Simulation summary

DFT-PBEsol gives the (001) surface of Zr2Ag4Zn3 (space group Fmmm) (20.1 Å film) a surface energy of 1.36 J/m^2.

r2SCAN+D3(BJ)-ATM predicts that C on the N site in LaHfNO<sub>2</sub> (space group I2<sub>1</sub>2<sub>1</sub>2<sub>1</sub>, orthorhombic) (1 out of 6) (remark: doubtful: it includes the strain energy of another functional's geometry) has an energy of substitution of 4.44 eV.

r2SCAN+D4 gives AlGa3P2As2 (space group P-1) an E<sub>form</sub> of -0.33 eV atom⁻¹.

DFT-HSE06 gives a neutral Zn vacancy in Ni<sub>6</sub>Zn<sub>2</sub>C (space group Fm-3m, cubic) (supercell size: 36 atoms, reference: pure elements) (remark: doubtful: it includes the strain energy of another functional's geometry) an energy of formation of 2.73 eV.

PBEsol+SOC predicts that VCrRuGa (space group F-43m) (remark: doubtful) has a magnetic moment per atom of 0.47 μB/atom.

DFT-PBEsol gives MnFe3B4 (space group Pc) an E<sub>form</sub> of -0.48 eV atom⁻¹.

DFT-HSE06 gives NbW2Mo3 (space group Cmmm) (remark: doubtful: it includes the strain energy of another functional's geometry) an E<sub>form</sub> of -0.06 eV atom⁻¹.

TASK gives a nanosheet of Te<sub>2</sub>O<sub>3</sub>F<sub>2</sub> (space group P-1, triclinic) (layer count 1) an IP of 7.50 eV.

DFT-r2SCAN predicts that Cd<sub>6</sub>MgMnS<sub>4</sub>Se<sub>4</sub> (space group P2/m, monoclinic) has an atomic volume of 21.0 A^3/atom.

DFT-r2SCAN predicts that Mn substituting for Ti in TiRu4Ge3 (space group I4/mmm) (1 in 4) has an electronic DOS in a window of about ±0.4 eV centered on the Fermi energy of 0.228 states/eV per atom, a spin polarization ratio near the Fermi energy of 21.39 %, a net magnetic moment of the simulation cell (spin only) of 3.683 μ_B and a largest on-site spin moment of 3.744 μ_B.

MACE-MPA-0 (machine-learned potential) predicts that a neutral Ca vacancy in Ca<sub>2</sub>Ni<sub>3</sub>P<sub>4</sub> (space group P-4m2, tetragonal) (supercell size: 36 atoms, reference: pure elements) has an energy of formation of 3.37 eV.

optPBE-vdW predicts that a neutral Al vacancy (site 2 of 3) in Ba<sub>2</sub>ZnGa<sub>3</sub>Al<sub>4</sub> (space group P-4m2, tetragonal) (30-atom supercell) has an electronic DOS in a window of about ±0.4 eV centered on the Fermi energy of 0.331 states/eV per atom.

DFT-HSE06 gives FeCo<sub>6</sub>Pd (space group P3m1, trigonal) (remark: doubtful: the run may have ended in a false, metastable or unconverged electronic or spin state) an electronic DOS in a window of about ±0.2 eV centered on the Fermi energy of 0.279 states/eV per atom and a spin polarization ratio near the Fermi energy of -21.84 %.

DFT-r2SCAN gives Cd on the Al site in ordered Ga<sub>0.75</sub>Al<sub>0.25</sub>P<sub>0.25</sub>Sb<sub>0.75</sub> (space group Pmm2, orthorhombic) (1 out of 4) a calculated max. energy gap near E<sub>F</sub> of 0.246 eV and a calculated E<sub>gap</sub> (HOMO-LUMO) of 0.000 eV.

PET-OMat-S (machine-learned potential) gives a neutral Fe-on-Pd antisite (site 2 of 4) in NbFe<sub>2</sub>Pd<sub>9</sub> (space group P4/mmm, tetragonal) (supercell size: 48 atoms, reference: pure elements) (remark: not the ground state) an energy of formation of 0.17 eV.

r2SCAN+D3(BJ) gives a (010)-oriented Ba<sub>2</sub>HfOS<sub>3</sub> surface (space group Immm, orthorhombic) (12.4 Å thin film) a surface energy of 0.86 J/m^2.